DFT results

| compound | symmetry | functional | mean La–neighbor distance (4 nearest neighbors) [Å] |
|---|---|---|---|
| LaScSe2O2 | Aea2 | r²SCAN | 2.387 |